Computed values

ωB97X-D3(BJ) run on the transition state of the gas-phase protolysis IrF6 + N2H4 → Ir(NH2NH)F5 + HF, quartet path finished: Ir-F distance (breaking bond) = 2.53 Å, Ir-F Mayer bond order (breaking bond) = 0.19, H-N distance (breaking bond) = 1.59 Å, H-N Mayer bond order (breaking bond) = 0.12, Ir-N distance (forming bond) = 2.67 Å, Ir-N Mayer bond order (forming bond) = 0.21